Formula	Space group	Case	Functional	Result	experiment
Al2SnO4	Ama2	(010)-oriented surface	r2SCAN meta-GGA	surface energy σ 1.05 J/m^2	-
Ge3P4	P-43m	-	r2SCAN+rVV10	E_form 0.02 eV/atom	-
Ti2C	Fd-3m	-	r2SCAN meta-GGA	⟨γ⟩_Wulff 2.19 J/m^2; fraction of the Wulff shape covered by the predominant {hkl} family 69 %; flatness of the Wulff construction 1; elongation of the equilibrium crystal habit 1; sphericity of the Wulff shape 0.90; formation energy of a 5 nm nanoparticle -0.504 eV/atom	-
CdZn2Te3	Cc	-	HSE06 hybrid DFT	theoretical bandgap 1.94 eV	-
In11GaW12O48	Cmmm	-	r2SCAN+U	E_form -2.08 eV/atom	-
BaPt2In5	Immm	-	r2SCAN meta-GGA	atomic volume 24.5 A^3/atom	-
Hg (mercury)	P6/mmm	-	r2SCAN meta-GGA	bulk elastic modulus 20 GPa	Hg (solid, R-3m): bulk modulus = 38 GPa
YPt2Si	Pnma	(211)-oriented surface	r2SCAN meta-GGA	workfunction 4.14 eV	-
CuIrO4	Cmmm	-	r2SCAN meta-GGA	G-modulus 82 GPa; Young's modulus 217 GPa	-
Zr2Ni3P3	Pnma	-	r2SCAN meta-GGA	crystallographic density D_x 6.74 g/cm^3; signed distance to the hull of all other phases (positive above) -16 meV atom⁻¹; cohesion energy 5.57 eV/atom; DOS at the Fermi level 0.47 per eV per atom	-
Hg2SnS2Br2	P21/c	(10-2) surface	r2SCAN+rVV10	surface energy σ 0.21 J/m^2	-
NbSiO4	I41/amd	-	r2SCAN meta-GGA	magnetic moment per atom 0.00 μ_B/atom	-
In7AlP8	F-43m	-	HSE06 hybrid DFT	theoretical bandgap 1.70 eV	-
Ag2Al2TeS3	C2	-	HSE06 hybrid DFT	E_form -0.78 eV/atom	-
LiLa2MoO6	P21/c	-	HSE06 hybrid DFT	theoretical smallest direct gap 1.58 eV	-
TlCdCl3 (thallium cadmium chloride)	Pnma	-	HSE06+D3	theoretical bandgap 4.12 eV	-